First-principles data

compound	method	remark	calculated band gap excluding tail states [eV]
non-crystalline Se-Ge-S-Ga-Si (22 at.% Ge, 19.7 at.% S, 12 at.% Ga and 8 at.% Si, balance Se)	hybrid DFT (HSE06)	a learned potential made the glass	2.464
non-crystalline Te-As-Ga-Si (41 at.% As, 9 at.% Ga and 8 at.% Si, balance Te)	hybrid DFT (HSE06)	a learned potential made the glass	1.515
non-crystalline Te-As-Ge-Se (39 at.% As, 17 at.% Ge and 4.8 at.% Se, balance Te)	r2SCAN+D3	a learned potential made the glass	1.101
non-crystalline Te-Se-Sb (33.6 at.% Se and 18 at.% Sb, balance Te)	hybrid DFT (HSE06)	a learned potential made the glass	1.269
non-crystalline Se-Te-Ge (37 at.% Te and 26 at.% Ge, balance Se)	hybrid DFT (HSE06)	a learned potential made the glass	1.623
non-crystalline As-S-Ge-Se (28.4 at.% S, 26 at.% Ge and 16.6 at.% Se, balance As)	hybrid DFT (HSE06)	a learned potential made the glass	2.008
non-crystalline As-Se-Te-Ge (25.6 at.% Se, 16.4 at.% Te and 11 at.% Ge, balance As)	r2SCAN+D3	a learned potential made the glass	1.356
non-crystalline Se-Ge-Te (38 at.% Ge and 23.6 at.% Te, balance Se)	hybrid DFT (HSE06)	a learned potential made the glass	1.635
non-crystalline S-Ge-As (28 at.% Ge and 21 at.% As, balance S)	r2SCAN+D3	a learned potential made the glass	1.836
non-crystalline Te-As-S-Si (35 at.% As, 12.3 at.% S and 9 at.% Si, balance Te)	hybrid DFT (HSE06)	a learned potential made the glass	1.569
non-crystalline Te-Se-Ge (25.5 at.% Se and 25 at.% Ge, balance Te)	hybrid DFT (HSE06)	a learned potential made the glass	1.505
non-crystalline Te-Se-Sb (40.3 at.% Se and 16 at.% Sb, balance Te)	r2SCAN+D3	a learned potential made the glass	1.024
amorphous Ge33As14Si8Se45	hybrid DFT (HSE06)	a learned potential made the glass	1.933
non-crystalline Se-Ge-Sb-As (34 at.% Ge, 19 at.% Sb and 7 at.% As, balance Se)	hybrid DFT (HSE06)	a learned potential made the glass	1.573
non-crystalline Se-As-Ga (32 at.% As and 15 at.% Ga, balance Se)	r2SCAN+D3	a learned potential made the glass	1.609
amorphous Sb11Ge8Te69.7Se11.3	hybrid DFT (HSE06)	a learned potential made the glass	1.235
amorphous Ge32S68	hybrid DFT (HSE06)	a learned potential made the glass	2.993
amorphous Si11Ga5Te84	hybrid DFT (HSE06)	a learned potential made the glass	1.215
amorphous Ge22S78	hybrid DFT (HSE06)	a learned potential made the glass	3.341
non-crystalline Te-Sb-Ge (18 at.% Sb and 17 at.% Ge, balance Te)	hybrid DFT (HSE06)	a learned potential made the glass	1.269
non-crystalline Se-As-Ga-Si (29 at.% As, 8 at.% Ga and 5 at.% Si, balance Se)	hybrid DFT (HSE06)	a learned potential made the glass	2.244
amorphous Ge25Sb23S52	hybrid DFT (HSE06)	a learned potential made the glass	2.145
amorphous Ge32Si16Sb7Te23.4Se21.6	hybrid DFT (HSE06)	a learned potential made the glass	1.560
amorphous As36Sb11S53	hybrid DFT (HSE06)	a learned potential made the glass	2.432
amorphous Ge19S81	hybrid DFT (HSE06)	a learned potential made the glass	3.298
non-crystalline As-Se-Ge-Te (29.2 at.% Se, 20 at.% Ge and 13.8 at.% Te, balance As)	r2SCAN+D3	a learned potential made the glass	1.311
non-crystalline Te-Ge-Sb (23 at.% Ge and 17 at.% Sb, balance Te)	hybrid DFT (HSE06)	a learned potential made the glass	1.211
non-crystalline As-Se-Te-Ga (39.5 at.% Se, 10.5 at.% Te and 8 at.% Ga, balance As)	r2SCAN+D3	a learned potential made the glass	1.403
non-crystalline S-As-Sb-Ge (21 at.% As, 13 at.% Sb and 6 at.% Ge, balance S)	hybrid DFT (HSE06)	a learned potential made the glass	2.643
non-crystalline Te-Si-As (15 at.% Si and 14 at.% As, balance Te)	hybrid DFT (HSE06)	a learned potential made the glass	1.510
non-crystalline Se-As-Ge (19 at.% As and 6 at.% Ge, balance Se)	hybrid DFT (HSE06)	a learned potential made the glass	2.198
non-crystalline Te-As-Ge-Si (16 at.% As, 11 at.% Ge and 7 at.% Si, balance Te)	r2SCAN+D3	a learned potential made the glass	1.104